Calculations on CrAs<sub>2</sub>O<sub>7</sub> [P2<sub>1</sub>] with r2SCAN meta-GGA yield a largest local moment of 1.67 μ_B, a μ_0M_s of 0.17 T and a min(E<sub>non</sub>-FM) − E<sub>FM</sub> of 2 meV per magnetic atom.
Calculations on Fe<sub>4</sub>MnSiB<sub>2</sub> [I4/mcm] with r2SCAN meta-GGA yield a V/N of 10 Å³ per atom.
With r2SCAN+U, we obtain for Mn<sub>5</sub>TeO<sub>8</sub> [R-3m] a magnetization M of 0.4 μB/atom.
With r2SCAN+rVV10, we obtain for MnNi<sub>2</sub>F<sub>8</sub> [P-1] a V/N of 12 Å³ per atom.
With r2SCAN meta-GGA, we obtain for Zr3B4 [Immm] a ρ of 6.20 g cm⁻³, a signed distance to the hull of all other phases (positive above) of 38 meV/atom, an E<sub>coh</sub> of 6.85 eV atom⁻¹ and a DOS(E<sub>F</sub>) of 0.41 per eV per atom.
With r2SCAN meta-GGA, we obtain for OsCa<sub>3</sub>KO<sub>6</sub> [R-3c] a V/N of 13 Å³ per atom.
Calculations on EuNa<sub>2</sub>O<sub>3</sub> [Cmmm] with r2SCAN meta-GGA yield a calculated bandgap energy of 0.0 eV.
Calculations on TlBa2I5 [Cc] with DFT (PBE) yield a ρ of 4.11 g cm⁻³, a signed distance to the hull of all other phases (positive above) of 32 meV/atom and an E<sub>coh</sub> of 3.05 eV atom⁻¹.